DFT results

fluorinated wurtzite ZnO(10-10) with 11.9 F per nm², surface Zn atom (bonded to O and 2 F, and to F of the adsorbate; 0.8 Å below the adsorbate-free surface's top heavy atom) beside reacted F2 (split into 2 × F (on Zn)), θ = 0.75 nm⁻² by PBEsol ΔSCF on r2SCAN+rVV10 geometries (remark: its lab check passed, but had no case like this; the surface is metastable, as it has a lower form; other products may be lower) -> Zn 2p3/2 binding energy shift relative to the substrate peak 0.39 eV
F-covered AlN(0001) (3 F per 4 topmost Al), Zn atom (bonded to 2 C, and to F and 2 Al of the surface) of intact adsorbed ZnEt2, θ = 1.00 nm⁻² by r2SCAN ΔSCF on r2SCAN+rVV10 geometries (remark: not checked against measurements; the slab has an unscreened polarization field; at best metastable, as a reacted form is lower; a bond of the surface opens) -> core-level Zn 2p3/2 binding-energy shift relative to Zn bonded to 2 C in gaseous ZnEt2 1.02 eV, initial-state part of the Zn 2p3/2 shift (relative to Zn bonded to 2 C in gaseous ZnEt2) 2.31 eV, final-state (screening) part of the Zn 2p3/2 shift (relative to Zn bonded to 2 C in gaseous ZnEt2) -1.29 eV
zinc-blende ZnS(110) at one H2S per top Zn, of which 1/3 have split into SH and H, surface Zn atom (bonded to 3 S, and to Cl of the adsorbate; 2.0 Å below the adsorbate-free surface's top heavy atom) beside reacted HCl (split into Cl (on Zn) and H (on S)), θ = 0.82 nm⁻² by r2SCAN ΔSCF on r2SCAN+rVV10 geometries (remark: its lab check passed, but had no case like this; the surface is metastable, as it has a lower form; other products may be lower) -> Zn 2p3/2 binding energy shift relative to the substrate peak -0.21 eV, initial-state term of ΔE_B(Zn 2p3/2) relative to the substrate line -0.50 eV, ΔBE_final(Zn 2p3/2) vs. substrate peak 0.29 eV